{"compound": "Pt7PdGeSi7", "space_group": "Pm", "system": "neutral antisite Ge on the Pt sublattice (site 3 of 5), 32-atom cell", "method": "r2SCAN meta-GGA", "DOS near EF (about ±0.4 eV) [states/eV per atom]": 0.269}
{"compound": "Mg3F2Br4(100)", "space_group": "I4/mmm", "system": "3.9 Å film", "method": "DFT (PBEsol)", "ionization potential (IP) [eV]": 6.77}
{"compound": "Al2AsSb(11-20)", "space_group": "R3m", "system": "4.2 Å film", "method": "DFT (PBE)", "average nearest-neighbour interatomic distance [Å]": 2.483, "separation of the film's two opposite outermost atomic planes [Å]": 2.936, "minimum interatomic distance [Å]": 2.420}
{"compound": "HfZrSnSe6", "space_group": "P3m1", "system": "Sb substituting for Se (site 1 of 6), 1 in 24", "method": "DFT (PBE)", "remark": "doubtful", "total magnetic moment per cell [Bohr magnetons]": 0.000, "largest local magnetic moment (spin contribution) [Bohr magnetons]": 0.000}